First-principles data

Formula	Space group	Functional	Remark	Energy of mixing from BiRuO3 and BiAlO3 in the R3c structure [meV/atom]
rhombohedral Bi2AlRuO6	R-3	r2SCAN	doubtful: it includes the strain energy of another functional's geometry	23.77